DFT results

Pt₂Se₃Te in P3m1, no. 156, neutral antisite Se on the Pt sublattice (site 3 of 4), 36-atom cell; vdW-DF-cx; DOS near EF (about ±0.4 eV) 0.308 states/eV per atom
BiLaO₂Te in I4mm, no. 107, Ge replacing Bi, 1 in 5; B3PW91; calculated width of the largest electronic gap close to EF 1.746 eV; calculated E_LUMO − E_HOMO 0.000 eV
Zr2NbSi2 in P4/mbm; HSE06 hybrid DFT; calculated Eg 0.00 eV
(100)-oriented RuLaGe surface in P4/nmm, no. 129, 4.3 Å film; PBEsol+DMFT; largest long-lived d-shell local moment in the paramagnetic state 0.123 μB; largest equal-time local magnetic moment of any d shell 1.493 μB; quasiparticle mass renormalisation 1.093
Y₈Sb₃Te₄S in R3̄m, no. 166, Sn replacing Sb, 1 in 6; HSE06 hybrid DFT; DOS near EF (about ±0.4 eV) 0.359 states/eV per atom
Al3P2Sb in I-4m2, Ge substituting for Al (next to 2 P and 2 Sb), 1 in 15; DFT (PBEsol); energy of substitution 1.44 eV
SrCaCd2P3 in Cm; PET-OMAD-S (machine-learned potential); Voigt–Reuss–Hill shear modulus 34.59 GPa; aggregate Young's modulus Y (VRH) 85.95 GPa; highest zone-center phonon frequency of the computed cell 405.6 1/cm; E_mix (ref. Sr₂Cd₂P₃ and Ca₂Cd₂P₃, both C2/m) 6.712 meV per atom; Poisson's ratio (Voigt–Reuss–Hill average) 0.242; isotropic aggregate VP 4.662 km/s
Co₃Fe₂ in I4/mmm, no. 139, Ni replacing Co (8-fold site), 1 in 15; r2SCAN meta-GGA; energy of substitution 0.40 eV
MgKSbBr₅Cl in P1, no. 1; OFR2; E_form -1.41 eV atom⁻¹
SnSSe in C2/m, sheet, 2 layers; r2SCAN+D3(BJ); electron affinity 5.24 eV
(001)-oriented Sb₃Te₂Se₂ surface in C2/m, no. 12, 14.3 Å film; r2SCAN meta-GGA; DOS near EF (about ±0.2 eV) 0.298 states/eV per atom
Sc3CuZn3Si2 in P31m; r2SCAN meta-GGA; DOS near EF (about ±0.4 eV) 0.282 states/eV per atom